First-principles data

| Crystal | Space group | Case | Functional | Remark | Result |
|---|---|---|---|---|---|
| Nd<sub>4</sub>O<sub>4</sub>Se<sub>3</sub> | Amm2 | - | r2SCAN | - | max. phonon frequency 560 cm^-1; highest LO phonon frequency at Γ 524 cm^-1; mean vibrational frequency 230 cm^-1; Debye characteristic temperature from the first moment of the phonon spectrum 441 K; largest gap in the vibrational density of states (VDOS) 80 cm^-1; E<sub>ZPE</sub> 42.7 meV per atom |
| NbScO<sub>4</sub> | Pnc2 | - | r2SCAN | - | u<sub>rms</sub>(Sc) along a at 298 K 0.065 Å; rms displacement u<sub>rms</sub> of Sc along [010] at T = 298 K 0.068 Å; rms displacement of Sc along c at 298 K 0.072 Å; u<sub>rms</sub>(Nb) along a at 298 K 0.058 Å; rms displacement u<sub>rms</sub> of Nb along [010] at T = 298 K 0.058 Å; rms displacement of Nb along c at 298 K 0.063 Å |
| Ba<sub>2</sub>Sb<sub>2</sub>O<sub>7</sub> | Imma | T = 300 K | r2SCAN | - | frequency below which phonons contribute 50% of κ<sub>L</sub> in 100 nm grains 79 cm^-1; frequency below which phonons contribute 90% of κ<sub>L</sub> in 100 nm grains 309 cm^-1 |
| TiCrAgS<sub>4</sub> | I2<sub>1</sub>2<sub>1</sub>2<sub>1</sub> | T = 300 K | r2SCAN | - | frequency below which phonons contribute 50% of κ<sub>L</sub> in 100 nm grains 50 cm^-1; frequency below which phonons contribute 90% of κ<sub>L</sub> in 100 nm grains 173 cm^-1 |
| CuSr<sub>2</sub>TeO<sub>6</sub> | I4/m | - | r2SCAN | - | mean onsite force constant of the strontium atoms 104 N/m; mean onsite force constant of the copper atoms 181 N/m; mean onsite force constant of the tellurium atoms 722 N/m; mean onsite force constant of the oxygen atoms 188 N/m |
| AlScO<sub>3</sub> | P2<sub>1</sub>/m | T = 300 K | r2SCAN | - | grain-interior phonon thermal conductivity parallel to a at 100 nm grain size 13 W/m·K; b-axis κ<sub>ph</sub> within one 100 nm crystallite 20 W/m·K; intragranular κ<sub>lat</sub> along the c axis (grain size 100 nm) 12 W/m·K |
| Sc2Ti2O7 | C2/m | - | r2SCAN | - | constant-volume specific heat capacity at 298 K 0.682 J/(g K) |
| LiBa4CuO4(CO3)2 | I-42m | - | r2SCAN | signs depend on the cell's orientation | electronic EO coefficient r<sub>41</sub>^el -0.86 pm/V; electronic EO coefficient r<sub>63</sub>^el -0.77 pm/V |
| alpha-MoSi<sub>2</sub> | I4/mmm | T = 600 K | r2SCAN | metallic, and in good metals electrons carry most of the heat; by r2SCAN, their part is 50 W/(m K) at 300 K; the lattice part leaves out scattering by electrons, so may be too high | κ<sub>lat</sub> (a axis) 18 W/m·K; lattice thermal conductivity along the b axis 18 W/m·K; κ<sub>L</sub> along c 24 W/m·K |
| SrPtGe3 | I4mm | - | r2SCAN+SOC | The undoped crystal's own electrons and holes change the coefficient by 10 μV/K or more up to 10²¹ per cm³ at 300 K, up to 10²¹ at 600 K and up to 10²¹ at 900 K, and the second set's often at heavier doping and lower temperature too. Those values, of which some even have their sign reversed, hang on the overlap, and on giving electrons and holes the same relaxation time. HSE06 gives these bands no gap | conductivity-to-relaxation-time ratio (undoped, a direction, 300 K) 460 ×10¹⁸ per Ω m s; conductivity-to-relaxation-time ratio (undoped, a direction, 600 K) 460 ×10¹⁸ per Ω m s; conductivity-to-relaxation-time ratio (undoped, a direction, 900 K) 470 ×10¹⁸ per Ω m s; undoped electrical conductivity over relaxation time along the c axis at 300 K 340 ×10¹⁸ per Ω m s; undoped electrical conductivity over relaxation time along the c axis at 600 K 340 ×10¹⁸ per Ω m s; undoped electrical conductivity over relaxation time along the c axis at 900 K 340 ×10¹⁸ per Ω m s |
| Sn<sub>4</sub>CaTe<sub>5</sub> | I4/mmm | hole-type charge carriers | HSE06+SOC | - | Seebeck coefficient (1e+18 cm⁻³ doping, 600 K) 294 μV K⁻¹; Seebeck coefficient (1e+19 cm⁻³ doping, 600 K) 238 μV K⁻¹; Seebeck coefficient (1e+20 cm⁻³ doping, 600 K) 131 μV K⁻¹; Seebeck coefficient (1e+21 cm⁻³ doping, 600 K) 45 μV K⁻¹ |
| AgBaBSe<sub>3</sub> | C2/m | - | r2SCAN+rVV10 | has imaginary modes; without LO-TO splitting | maximum zone-center phonon frequency (no LO-TO splitting) 738 cm^-1 |
| ZnSr<sub>3</sub>O<sub>4</sub> | Cmmm | - | r2SCAN | has imaginary modes | most negative phonon frequency -141 cm^-1; max. phonon frequency 512 cm^-1; highest LO phonon frequency at Γ 512 cm^-1 |
| HfC<sub>2</sub>N<sub>4</sub> | Pbcn | hole-type charge carriers | HSE06+SOC | - | Seebeck coefficient (1e+18 cm⁻³ doping, 600 K) 663 μV K⁻¹; Seebeck coefficient (1e+19 cm⁻³ doping, 600 K) 465 μV K⁻¹; Seebeck coefficient (1e+20 cm⁻³ doping, 600 K) 272 μV K⁻¹; Seebeck coefficient (1e+21 cm⁻³ doping, 600 K) 110 μV K⁻¹ |
| L21 GaVRu<sub>2</sub> | - | - | r2SCAN | - | max. phonon frequency 333 cm^-1; mean vibrational frequency 203 cm^-1; Debye characteristic temperature from the first moment of the phonon spectrum 389 K; largest gap in the vibrational density of states (VDOS) 0 cm^-1; E<sub>ZPE</sub> 37.7 meV per atom; constant-volume specific heat capacity at 298 K 0.284 J/(g K) |
| Heusler MnPd<sub>2</sub>Sb | Fm-3m | - | r2SCAN | has imaginary modes | most negative phonon frequency -14 cm^-1; max. phonon frequency 178 cm^-1 |
| LaPS<sub>4</sub> | I4<sub>1</sub>/acd | T = 600 K | r2SCAN+rVV10 | - | κ<sub>lat</sub> (a axis) 1.2 W/m·K; lattice thermal conductivity along the b axis 1.2 W/m·K; κ<sub>L</sub> along c 1.3 W/m·K |
| ZnHgMg<sub>2</sub>Se<sub>4</sub> | I-42m | - | r2SCAN+rVV10 and r2SCAN | - | ν of the strongest IR band 286 cm^-1; IR intensity of the most intense mode 638 km/mol; total infrared absorption intensity 1868 km/mol; highest infrared-active longitudinal optical mode frequency 330 cm^-1 |
| AgMg2GaSe4 | I-42m | - | r2SCAN+rVV10 and r2SCAN | - | electron Fröhlich parameter α<sub>e</sub> 0.455; conduction-band polaron binding energy 16 meV; conduction-band polaron mass 0.19 m0; average longitudinal optical (LO) phonon energy 35 meV |
| CH4LiN3 | P21/c | - | r2SCAN+rVV10 | - | mean onsite force constant of the lithium atoms 78 N/m; mean onsite force constant of the carbon atoms 863 N/m; mean onsite force constant of the nitrogen atoms 658 N/m; mean onsite force constant of the hydrogen atoms 258 N/m |
| Cr<sub>2</sub>TeO<sub>6</sub> | P4<sub>2</sub>/mnm | - | r2SCAN+U and HSE06 | - | ε(0) 10.0 |
| K2Mg(NH2)4 | P21/c | holes | r2SCAN+SOC | The holes are so heavy that they may hop rather than move in bands, which the calculation assumes | Seebeck coefficient (1e+18 cm⁻³ doping, 900 K) 816 μV K⁻¹; Seebeck coefficient (1e+19 cm⁻³ doping, 900 K) 617 μV K⁻¹; Seebeck coefficient (1e+20 cm⁻³ doping, 900 K) 418 μV K⁻¹; Seebeck coefficient (1e+21 cm⁻³ doping, 900 K) 215 μV K⁻¹ |
| defect chalcopyrite In<sub>2</sub>HgTe<sub>4</sub> | I-4 | - | r2SCAN+rVV10 and r2SCAN | signs depend on the cell's orientation | piezoelectric tensor component e<sub>14</sub> 0.20 C m⁻²; piezoelectric tensor component e<sub>15</sub> -0.01 C m⁻²; piezoelectric tensor component e<sub>31</sub> 0.01 C m⁻²; piezoelectric tensor component e<sub>36</sub> 0.23 C m⁻² |
| V<sub>2</sub>Mg<sub>3</sub>O<sub>8</sub> | Cmce | - | r2SCAN | - | compliance coefficient S11 (0 K) 5.95 1/TPa; compliance coefficient S22 (0 K) 5.26 1/TPa; compliance coefficient S33 (0 K) 6.00 1/TPa; compliance coefficient S12 (0 K) -1.10 1/TPa; compliance coefficient S13 (0 K) -1.59 1/TPa; compliance coefficient S23 (0 K) -1.64 1/TPa |